Simulation summary

* Hg2MgBe2Se3Te2 (Cm): DFT-LDA (remark: doubtful: it includes the strain energy of another functional's geometry) mixing energy relative to Hg2Be3Se3Te2 and Hg2Mg3Se3Te2 in the Cm structure 35.91 meV per atom
* Hg2Mg2BeSe3Te2 (Cm): HSE06 hybrid DFT (remark: doubtful: it includes the strain energy of another functional's geometry) mixing energy relative to Hg2Be3Se3Te2 and Hg2Mg3Se3Te2 in the Cm structure 26.63 meV per atom